According to r²SCAN, Rh5Ga2Si in Pbam has a Si 3p orbital occupancy per atom of 2.6 and an occupied Si 3p band center relative to the Fermi level of -4.53 eV.